Task: estimate the HSE06 + transition-state theory with r2SCAN prefactors result for H_i defect in amorphous In-Ga-Zn oxide, cation ratio In:Ga:Zn = 3:2:1 (174-atom supercell, sample 1) (remark: a learned potential made the glass; the activation energy is too high, to judge by measurements).
Answer: activation energy of the defect's diffusivity (charge +1, 100 to 400 °C) 1.23 eV and log10 of the diffusivity's Arrhenius prefactor in cm²/s (charge +1, 100 to 400 °C) -1.4

Q: What does r2SCAN+rVV10 give for the etch step NF3(g) → F (on 1 In) + NF2 (on 1 P) (NF3 breaking its N-F bond) on bare InP(110) (1.47 nm² cell)?
A: The F-N distance at the transition state (a bond that the reaction breaks) is 1.59 Å and the lower bound on the transition state's imaginary frequency is 231 cm-1.

Task: estimate the DD-PBE0 result for interstitial H in non-crystalline In-Zn oxide of metal ratio In:Zn = 1:1 (site-averaged value) (remark: a learned potential made the glass; not checked against measurements; some of its traps are shallow in r2SCAN, and may ionise in a larger cell).
Answer: energy as a hydroxyl beside two trapped electrons less that as a hydride (charge -1) -0.46 eV

Task: estimate the harmonic transition-state theory on r2SCAN+rVV10//rev-vdW-DF2 result for the reaction Mo((CH3)3CN)2(N(CH3)2)2* → Mo(CH3C(CH2)(CH3)N)((CH3)3CN)(N(CH3)2)2* + H* on Mo(110) precovered with 9.1 O per nm² (1.75 nm² surface supercell) (remark: the same calculation in rev-vdW-DF2 missed its lab check on clean surfaces' barriers; the layer rearranges into a higher form than its reference, and a lower one may exist; may be too fast, as any rise to the separated fragments isn't counted).
Answer: log10 of the forward rate constant in s⁻¹ (200 °C) -0.1, log10 of the forward rate constant in s⁻¹ (300 °C) 2.2 and log10 of the forward rate constant in s⁻¹ (400 °C) 3.8

Q: What does optB88-vdW//rev-vdW-DF2 give for CCCH2CH(O)CC(ads) → CCCH2CHO(ads) + C2(ads) on W(110) (remark: not checked against measurements)?
A: The reaction energy (each species adsorbed separately) is -0.25 eV.

Task: estimate the PBEsol ΔSCF on r2SCAN+rVV10 geometries result for an N atom (in a molecule with no bond to the surface; bonded to H, C and Si; accepting an H bond from O, donating an H bond to O; one of 2 alike) of intact adsorbed SiH2(NHtBu)2 on (101) face of alpha-cristobalite SiO2 carrying 4.9 hydroxyls per square nanometre as single silanols (at a coverage of 0.61/nm²) (remark: its lab check passed, but had no case like this).
Answer: core-level N 1s binding energy (from the vacuum level of the adsorbate-free surface, calibrated to one measured line) 404.24 eV

Q: What does r2SCAN on r2SCAN+rVV10 geometries give for a surface O atom (bonded to 3 Hf, and to Mo of the adsorbate; 1.1 Å below the adsorbate-free surface's top heavy atom) beside the adsorbed product of the step O-H* + MoOCl4 → O-MoOCl3* + HCl on (-111)-oriented monoclinic HfO2 after surface hydroxylation (2.3 × 10¹⁴ terminal and 2.3 × 10¹⁴ bridging OH groups/cm²) (at a coverage of 0.76/nm²) (remark: the product may have lower forms)?
A: The Bader charge of O (ground state) is -1.36 e and the Bader charge of O (with the core hole, counting its charge) is -0.84 e.

Q: What does r²SCAN give for an In atom (bonded to 6 O; to 5 O without the defect; 3.99 Å from the defect) at interstitial H (charge -1; as H on metal; nearest metals Zn at 1.7 Å, In at 2.2 Å, In at 2.2 Å, Ga at 2.9 Å and In at 3.3 Å) in amorphous InGaZnO4 of low density (4.75 g/cm³) (remark: such values missed their lab check, which had only other elements; a learned potential made the glass; usually not the lowest form at this charge; includes a lasting rearrangement of the glass)?
A: The quadrupole coupling C_Q of ¹¹⁵In is 284 MHz and the field-gradient asymmetry η is 0.34.

Task: estimate the r2SCAN+rVV10 result for a full inhibitor layer of benzenethiol (bound by PhSH + OH* → C6H5S* + H2O) on a-Al2O3 slab with 7.2 surface OH per nm² (lateral cell area 1.11 nm², 2.7 molecules per square nanometre) (remark: one patch of a glass that a learned potential made; the full layer is unfavourable at 200 °C and 100 Pa; the slab has a lower form).
Answer: diameter of the widest opening once the most weakly held molecule is removed 2.9 Å, fraction of the surface covered by the molecules' van der Waals spheres 0.85, diameter of the widest opening 2.5 Å and mean height of the molecules' top atoms above the surface 3.5 Å

Task: estimate the r2SCAN+rVV10 result for tetragonal (P42/nmc) HfO2 with Y on 3.12% of the cation sites and F on 1.56% of the anion sites (stress-free, one quasi-random Hf31YO63F cell) (remark: this method missed its lab check).
Answer: energy relative to the polar Pca21 phase 78.6 meV per formula unit

Q: What does r²SCAN give for an In atom (with a share of the trapped electrons; neighbours O at 2.12, 2.16, 2.19 and 2.48 Å; nearest metal Zn at 2.58 Å; 1.81 Å from the defect) at an O vacancy (charge 0; the missing O was bonded to 3 In and 1 Zn; nearest metals In at 1.8 Å, Zn at 1.8 Å, In at 2.2 Å, In at 2.9 Å and Zn at 3.7 Å) in amorphous In-Ga-Zn-O (In:Ga:Zn = 1:1:2) (remark: not checked against measurements; a learned potential made the glass; with the core hole its sign may differ)?
A: The initial-state In 1s binding-energy shift (relative to its element's mean in the defect-free film) is 0.48 eV and the initial-state In 1s binding-energy shift (relative to the same atom without the defect) is 0.26 eV.

Q: What does r2SCAN-D4/SMD//B3LYP-D4 give for aqueous-phase B–F bond cleavage in [B(OH)2F-F]⁻ by H2O with assistance from HF (3 extra explicit H2O, [etchant] = 1 M, dissociative mechanism) (remark: this method missed its lab check; the change with temperature is unreliable)?
A: The log10 of the Eyring rate per bond in s⁻¹ (80 °C, 1 mol/L of etchant) is 4.7.

Task: estimate the RPBE on rescaled r2SCAN geometries result for a suspended (110)-oriented film, 0.63 nm in thickness, of cubic RuAl [Pm-3m, No. 221] (thickness: 3 atomic layers, top-side adsorbate: ordered Cl at 7.9 atoms/nm², temperature: 300 K, transport direction: [001]) (remark: not checked against measurements; functionals differ widely on its moments; the adsorbed atoms are so close that they probably repel and overlap).
Answer: ballistic conductance per width (Fermi level shifted by -0.2 eV) 9.66 G₀/nm, ballistic conductance per width (Fermi level shifted by -0.1 eV) 7.84 G₀/nm, ballistic conductance per width (Fermi level shifted by +0.1 eV) 6.57 G₀/nm and ballistic conductance per width (Fermi level shifted by +0.2 eV) 5.65 G₀/nm

Task: estimate the r²SCAN result for aluminum substituted for silicon at the (011) twin boundary in C54-structured TiSi2 (1 solute atom per 1.13 nm², axes chosen with a < b < c) (remark: not checked against measurements; the fracture surfaces are metastable).
Answer: Rice-Wang change in the work of separation per solute atom (negative if embrittling) (solute at its most stable site on either fracture surface) -0.27 eV, change in the work of separation per area (solute at its most stable site on either fracture surface) -0.04 J/m² and free-surface segregation energy from a substitutional site in bulk TiSi2 (negative if bound) (solute at its most stable site on either fracture surface) -0.26 eV

Task: estimate the r2SCAN ΔSCF on r2SCAN+rVV10 geometries result for a surface Zr atom (bonded to 6 O, and to O of the adsorbate; 1.3 Å below the adsorbate-free surface's top heavy atom) beside intact adsorbed EtOH on clean monoclinic ZrO2(-111) slab (at a coverage of 0.75/nm²) (remark: its lab check passed, but had no case like this; less sure for a transition metal in a compound).
Answer: core-level Zr 3d5/2 binding-energy shift (relative to the substrate's own line) 0.05 eV, initial-state part of the Zr 3d5/2 shift (relative to the substrate's own line) -0.03 eV and final-state (screening) part of the Zr 3d5/2 shift (relative to the substrate's own line) 0.08 eV

Q: What does rev-vdW-DF2 give for SiCl2CH3 adsorbed on Si-terminated CoSi2(111)?
A: The shortest bond from adsorbate Si to surface Co is 2.34 Å, the C-H bond length within the adsorbate is 1.10 Å, the C-Si bond length within the adsorbate is 1.88 Å and the Si-Cl bond length within the adsorbate is 2.12 Å.